First-principles data

According to HSE, K8Rh3O8 in C2/m has a sizes of the largest moments within atomic spheres (Rh) of 0.73 μB and a sizes of the largest moments within atomic spheres (O) of 0.16 μB.

According to HSE, CuNiS4 in C2/c has a sizes of the largest moments within atomic spheres (Cu) of 0.35 μB and a sizes of the largest moments within atomic spheres (Ni) of 0.12 μB.

At the HSE level, monoclinic NiNbO4 in P2/c, monoclinic shows a sizes of the largest moments within atomic spheres (Ni) of 0.93 μB.

According to HSE, CaFeP2O7 in P-1 has a sizes of the largest moments within atomic spheres (Fe) of 3.42 μB.

According to HSE, triclinic PdAuF6 in P-1, triclinic has a sizes of the largest moments within atomic spheres (Au) of 0.59 μB.

At the HSE level, Mg3VO4 in Cmmm shows a sizes of the largest moments within atomic spheres (V) of 2.21 μB.

At the HSE level, tetragonal Cs4CoO4 in I-42m, tetragonal shows a sizes of the largest moments within atomic spheres (Co) of 3.04 μB and a sizes of the largest moments within atomic spheres (O) of 0.39 μB.

At the HSE level, orthorhombic ZnMnO3 in Pnma, orthorhombic shows a sizes of the largest moments within atomic spheres (Mn) of 2.65 μB.

According to HSE, rhombohedral Cs2NaV3F12 in R-3, rhombohedral has a sizes of the largest moments within atomic spheres (V) of 1.51 μB.

At the HSE level, CoMnO4 in P2/m shows a sizes of the largest moments within atomic spheres (Mn) of 2.68 μB and a sizes of the largest moments within atomic spheres (Co) of 1.11 μB.

According to HSE, rhombohedral Fe3Cr2P6TeO24 in R3, rhombohedral has a sizes of the largest moments within atomic spheres (Fe) of 4.04 μB and a sizes of the largest moments within atomic spheres (Cr) of 2.54 μB.

At the HSE level, rhombohedral Ba2GeIr3O12 in R-3m, rhombohedral shows a sizes of the largest moments within atomic spheres (Ir) of 0.69 μB and a sizes of the largest moments within atomic spheres (O) of 0.21 μB.

At the HSE level, monoclinic Ba2TbWO6 in C2/m, monoclinic (remark: 4f moments left out) shows a sizes of the largest moments within atomic spheres (W) of 0.40 μB.

According to HSE, triclinic Sr8MgMn6O20 in P1, triclinic has a sizes of the largest moments within atomic spheres (Mn) of 3.27 μB.

At the HSE level, monoclinic SrNi2(AsO4)2·2H2O in C2/m, monoclinic shows a sizes of the largest moments within atomic spheres (Ni) of 1.73 μB.

At the HSE level, Sr4Fe3O10 in P-1 shows a sizes of the largest moments within atomic spheres (Fe) of 3.37 μB and a sizes of the largest moments within atomic spheres (O) of 0.13 μB.

According to HSE, triclinic SrZnNi(PO4)2 in P-1, triclinic has a sizes of the largest moments within atomic spheres (Ni) of 1.72 μB.

At the HSE level, cubic Tl2CaNiF6 in Fm-3m, cubic shows a sizes of the largest moments within atomic spheres (Ni) of 1.77 μB.

At the HSE level, cubic Ba2CaBiO6 in Fm-3m, cubic shows a sizes of the largest moments within atomic spheres (O) of 0.18 μB.

According to HSE, rhombohedral In2GaCrCl6 in R-3, rhombohedral has a sizes of the largest moments within atomic spheres (Cr) of 2.77 μB.

According to HSE, cubic BaSrBiFeO6 in F-43m, cubic has a sizes of the largest moments within atomic spheres (Fe) of 3.98 μB.

At the HSE level, rhombohedral Mg2In3TiS8 in R-3m, rhombohedral shows a sizes of the largest moments within atomic spheres (Ti) of 0.82 μB.

At the HSE level, monoclinic NaFeCmWO6 in P2_1, monoclinic shows a sizes of the largest moments within atomic spheres (Cm) of 6.41 μB and a sizes of the largest moments within atomic spheres (Fe) of 3.44 μB.

According to HSE, tetragonal CsAcW2O7 in P4/mmm, tetragonal has a sizes of the largest moments within atomic spheres (W) of 0.29 μB.